First-principles data

At the CCSD(T)//ωB97X-D3(BJ) level, electron-impact ion-pair formation from gas-phase Sc(NH2)3 yielding Sc(NH2)2⁺ and NH2⁻ (remark: not checked against measurements) shows a thermochemical threshold energy at 0 K of 9.57 eV. At the CCSD(T)//ωB97X-D3(BJ) level, the gas-phase ion-pair formation e⁻ + GeHMe2 → GeHMe⁺ + CH3⁻ + e⁻ (remark: not checked against measurements) shows a thermochemical threshold energy at 0 K of 10.52 eV. According to B2GP-PLYP-D3(BJ)//ωB97X-D3(BJ), electron-impact cracking of AlCl2 gas to AlCl⁺ + Cl + 2e⁻ (remark: not checked against measurements) has a thermochemical threshold energy at 0 K of 12.13 eV. At the CCSD(T)//ωB97X-D3(BJ) level, the gas-phase DEA reaction SiH3Br + e⁻ → SiH3⁻ + Br (remark: not checked against measurements) shows a thermochemical threshold energy at 0 K of 2.50 eV. At the r2SCAN-D4//ωB97X-D3(BJ) level, the process e⁻ + Mo(C6H6)(CO)3 → Mo(C6H6)(CO)2⁻ + CO (DEA, gas phase) (remark: not checked against measurements) shows a thermochemical threshold energy at 0 K of 1.09 eV. According to r2SCAN-D4//ωB97X-D3(BJ), the gas-phase dissociative electron attachment e⁻ + IrCp(C2H4) → IrCp⁻ + C2H4 (remark: not checked against measurements) has a thermochemical threshold energy at 0 K of 1.79 eV. According to B2GP-PLYP-D3(BJ)//ωB97X-D3(BJ), the electron-attachment-induced cleavage of vapor-phase Rh(O)H into neutral RhH and the atomic oxygen anion (remark: not checked against measurements) has a thermochemical threshold energy at 0 K of 2.60 eV. At the B2GP-PLYP-D3(BJ)//ωB97X-D3(BJ) level, the gas-phase ion-pair formation e⁻ + GeFBr3 → GeFBr2⁺ + Br⁻ + e⁻ (remark: not checked against measurements) shows a thermochemical threshold energy at 0 K of 8.44 eV. At the PBE0-D3(BJ)//ωB97X-D3(BJ) level, the gas-phase ion-pair formation e⁻ + Mo(CO)4(CNMe) → Mo(CO)3(CNMe)⁻ + CO⁺ + e⁻ (CNMe: methyl isocyanide) (remark: not checked against measurements) shows a thermochemical threshold energy at 0 K of 14.41 eV. At the B2GP-PLYP-D3(BJ)//ωB97X-D3(BJ) level, the gas-phase ion-pair formation e⁻ + InMe3(OMe2) → InMe3⁻ + Me2O⁺ + e⁻ (remark: not checked against measurements) shows a thermochemical threshold energy at 0 K of 10.18 eV. At the r2SCAN-D4//ωB97X-D3(BJ) level, the gas-phase dissociative ionization e⁻ + Zn(NHtBu) → Zn⁺ + NHtBu + 2 e⁻ (remark: not checked against measurements) shows a thermochemical threshold energy at 0 K of 10.29 eV. At the ωB97M-V//ωB97X-D3(BJ) level, the gas-phase dissociative ionization e⁻ + SiH2Et2 → SiH2Et⁺ + C2H5 + 2 e⁻ (remark: not checked against measurements) shows a thermochemical threshold energy at 0 K of 10.62 eV. According to B2GP-PLYP-D3(BJ)//ωB97X-D3(BJ), the gas-phase dissociative electron attachment e⁻ + RuMe(CO) → RuMe⁻ + CO (remark: not checked against measurements) has a thermochemical threshold energy at 0 K of 1.68 eV. According to B2GP-PLYP-D3(BJ)//ωB97X-D3(BJ), the reaction NiHBr(g) + e⁻ → NiH⁺(g) + Br⁻(g) + e⁻ (remark: not checked against measurements) has a thermochemical threshold energy at 0 K of 8.13 eV. At the B2GP-PLYP-D3(BJ)//ωB97X-D3(BJ) level, the electron-attachment-induced cleavage of vapor-phase GeF2I2 into neutral GeFI2 and the atomic fluorine anion (remark: not checked against measurements) shows a thermochemical threshold energy at 0 K of 1.58 eV. According to ωB97M-V//ωB97X-D3(BJ), electron-impact cracking of MoOF4 gas to MoOF3⁺ + F + 2e⁻ (remark: not checked against measurements) has a thermochemical threshold energy at 0 K of 13.49 eV.